Relaxed structures from a DFT study of the gas-phase protolysis NiCl2 + CH3CH(CH3)OH → Ni(CH3CH(CH3)O)Cl + HCl

They can include metastable forms and fragments. Learned potentials proposed many of the starting structures.

A free molecule (3 C, 1 Cl, 7 H, 1 Ni and 1 O atoms, triplet), relaxed in ωB97X-D3(BJ):
13
pbc="F F F"
Ni 1.045 1.959 1.225
C 0.852 -1.01 -0.228
H 1.313 -0.288 -0.924
H 0.637 -1.934 -0.787
H 1.58 -1.247 0.563
C -0.423 -0.428 0.371
H -0.867 -1.166 1.064
C -1.457 -0.061 -0.689
H -1.763 -0.952 -1.259
H -1.036 0.675 -1.393
H -2.351 0.377 -0.22
O -0.118 0.72 1.14
Cl 2.587 3.355 1.136

The reactants' complex (3 C, 2 Cl, 8 H, 1 Ni and 1 O atoms, triplet), relaxed in ωB97X-D3(BJ):
15
pbc="F F F"
Ni -2.538 -0.62 0.386
Cl -3.336 1.05 1.457
Cl -2.106 -2.669 0.005
C 0.809 -0.405 1.032
H 1.808 -0.866 1.037
H 0.867 0.543 1.591
H 0.119 -1.085 1.554
C 0.353 -0.167 -0.398
H 0.227 -1.129 -0.915
C 1.268 0.749 -1.193
H 0.875 0.911 -2.207
H 2.27 0.302 -1.273
H 1.376 1.728 -0.695
O -0.995 0.396 -0.407
H -0.998 1.263 0.028
